Calculated properties

## Mn1 Ru3 (P4/mmm)
DFT-PBE results
remark: doubtful: it includes the strain energy of another functional's geometry
enthalpy of formation: 0.12 eV atom⁻¹